Calculated properties

MS0 predicts that BaZnOTe [P63mc] has a heat of formation of -1.76 eV atom⁻¹.

r²SCAN-L predicts that SnSiO3 [R-3] has a heat of formation of -2.22 eV atom⁻¹.

MACE-MPA-0 (machine-learned potential) predicts that TaAu3 [P-6m2] has a heat of formation of 0.01 eV atom⁻¹.

PBEsol predicts that Sc3CoPt2 [P4/mmm] has a heat of formation of -0.92 eV atom⁻¹.

RPA@r²SCAN predicts that Ta2Nb3V [R-3m] has a heat of formation of 0.09 eV atom⁻¹.

r²SCAN gives CrMn2Si [Fm-3m] a heat of formation of -0.10 eV atom⁻¹.

r²SCAN+D3(BJ)-ATM predicts that Fr2AgBiBr3Cl3 [Fmm2] has a heat of formation of -1.53 eV atom⁻¹.

r²SCAN predicts that SrCuYSe3 [P21/m] has a heat of formation of -1.79 eV atom⁻¹.